At the r2SCAN (CP2K, relaxed, arrangements: 3) level, C migration along O-Si⁴⁺-O at the Si(001)/SiO2 interface under +4.0% strain (model B, around site 32, Si-O-Si angles 157° and 152°) shows a formation energy (reference: atom in c-Si) of 2.33 eV.